Computed values

Task: estimate the optB86b-vdW on r2SCAN geometries result for vacancy-mediated Ca diffusion in W (Im-3m, No. 229) (substituting for W, as a complex with a vacant W site) (remark: not checked against measurements).
Answer: migration barrier in all three dimensions 1.88 eV, highest saddle-point energy for solute jumps, relative to the most stable solute–vacancy pair 0.40 eV and vacancy–solute binding energy, positive for attraction 0.45 eV

Q: What does RPBE give for diffusion of the pair of substitutional Mg and a vacancy on Si sites along the (114)[1-10] symmetric tilt grain boundary in C11b WSi2 (remark: not checked against measurements)?
A: The activation energy for migration along [1-10] is 2.44 eV, the activation energy for migration along [22-1] is 4.21 eV and the lowest-direction migration energy relative to bulk is 1.67 eV.

Task: estimate the RPBE on r2SCAN geometries result for Pd interstitial migration in MoP (P-6m2, No. 187) (remark: not checked against measurements).
Answer: Em along [001] 1.77 eV, migration barrier in all three dimensions 1.77 eV and formation energy of the highest transition state for Pd migration, referenced to bulk Pd 6.70 eV

Task: estimate the r2SCAN meta-GGA result for vacancy-mediated Ru diffusion in Ti (P63/mmc, No. 194) (substituting for Ti, as a complex with a vacant Ti site) (remark: not checked against measurements; a lower path may be missing).
Answer: in-plane migration barrier, (001) plane 0.74 eV and highest saddle-point energy for solute jumps, relative to the most stable solute–vacancy pair 0.74 eV

Task: estimate the r2SCAN meta-GGA result for diffusion of the interstitial H in bulk NiSi2 (remark: this method missed its lab check).
Answer: energy barrier for migration 0.28 eV

Q: What does r2SCAN meta-GGA give for K migration by the vacancy mechanism in Ru2Al3 (I4/mmm) (on Al's site, paired with a vacancy of Al) (remark: not checked against measurements; an upper bound; activation energies built on it missed their lab check)?
A: The in-plane migration barrier, (001) plane is 2.21 eV and the upper bound on the 3D migration barrier is 4.24 eV.

Q: What does r2SCAN meta-GGA give for vacancy-mediated Ge diffusion in HfN (Fm-3m, No. 225) (substituting for Hf, as a complex with a vacant Hf site) (remark: not checked against measurements; activation energies built on it missed their lab check)?
A: The migration barrier in all three dimensions is 3.08 eV and the highest saddle-point energy for solute jumps, relative to the most stable solute–vacancy pair is 0.55 eV.

Q: What does PBEsol on r2SCAN geometries give for vacancy-mediated In diffusion in RuSi (Pm-3m, No. 221) (substituting for Ru, as a complex with a vacant Ru site) (remark: not checked against measurements; activation energies built on it missed their lab check)?
A: The migration barrier in all three dimensions is 3.57 eV and the highest saddle-point energy for solute jumps, relative to the most stable solute–vacancy pair is 3.57 eV.

Q: What does PBEsol on r2SCAN geometries give for vacancy-mediated Si diffusion in Au (Fm-3m, No. 225) (substituting for Au, as a complex with a vacant Au site) (remark: not checked against measurements; too small to resolve in some methods)?
A: The migration barrier in all three dimensions is -0.01 eV.

Q: What does optB86b-vdW on r2SCAN geometries give for vacancy-mediated Ge diffusion in WC (P-6m2, No. 187) (substituting for C, as a complex with a vacant C site) (remark: not checked against measurements; activation energies built on it missed their lab check)?
A: The in-plane migration barrier, (001) plane is 3.56 eV, the upper bound on the 3D migration barrier is 5.92 eV and the highest saddle-point energy for solute jumps, relative to the most stable solute–vacancy pair is 3.05 eV.

Q: What does DFT (PBEsol) give for diffusion of the interstitial N along the coincidence interface of tetragonal WSi2(110) with Ta-terminated WC-type TaN(0001) (4:9 coincidence cell, rotation angle 0.2°, TaN strained by 3.1% and 2.3%) (remark: the same calculation in r2SCAN missed its lab check; an idealized interface)?
A: The activation energy for migration along [-111] is 2.27 eV, the Em (in-plane, ⊥ [-111]) is 2.44 eV, the lowest-direction migration energy relative to bulk is 1.41 eV and the migration barrier in the easiest direction minus the bulk's, plus the segregation energy is -2.73 eV.

Q: What does DFT (PBEsol) give for diffusion of the interstitial B along the (112)[1-10] symmetric tilt grain boundary in C11b MoSi2 (remark: not checked against measurements; a path might leave an antisite behind)?
A: The activation energy for migration along [1-10] is 2.64 eV, the activation energy for migration along [11-1] is 1.82 eV, the lowest-direction migration energy relative to bulk is -0.12 eV and the migration barrier in the easiest direction minus the bulk's, plus the segregation energy is -1.61 eV.

Q: What does DFT (PBEsol) give for the Si vacancy on Ru/Si-terminated Pnma Ru2Si(100) (ideal cut, lowest-energy termination) (remark: the same calculation in r2SCAN missed its lab check on pure metals' adatoms; its lowest form is Ru vacancy plus Ru on Si's site; a lower path may exist; a lower form of the defect may exist; may depend on the cell's size; may not be converged with the cell's size; this ideal face wouldn't be stable in equilibrium)?
A: The Em (∥ [010]) is 1.89 eV, the sum of formation and migration energies for diffusion along [010], stoichiometric composition at 300 °C is 3.23 eV and the hopping barrier along [010] measured from the deepest metastable state on the hop path is 1.61 eV.

Task: estimate the r2SCAN meta-GGA result for Ge interstitial migration in c-BN (path: the lowest for long-range travel, charge +2) (remark: not checked against measurements).
Answer: diffusion energy barrier 4.96 eV

Q: What does r2SCAN meta-GGA give for diffusion of the pair of substitutional Cl and a vacancy on Ni sites along the coincidence interface of NiAl(110) with O-terminated α-quartz SiO2(0001) (15:8 coincidence cell, rotation angle 30°, SiO2 strained by 2.9% and 0.8%) (remark: this method missed its lab check; an idealized interface; a lower path may exist)?
A: The activation energy for migration along [001] is 2.74 eV, the lowest-direction migration energy relative to bulk is -0.28 eV and the migration barrier in the easiest direction minus the bulk's, plus the segregation energy is -6.20 eV.

Q: What does DFT (PBEsol) give for diffusion of the interstitial C along the coincidence interface of NiAl(110) with Ta-terminated WC-type TaN(0001) (13:20 coincidence cell, rotation angle 16.1°, TaN strained by 1.5% and -0.6%) (remark: the same calculation in r2SCAN missed its lab check; an idealized interface)?
A: The activation energy for migration along [001] is 1.50 eV, the activation energy for migration along [1-10] is 1.50 eV, the lowest-direction migration energy relative to bulk is 1.08 eV and the migration barrier in the easiest direction minus the bulk's, plus the segregation energy is -1.90 eV.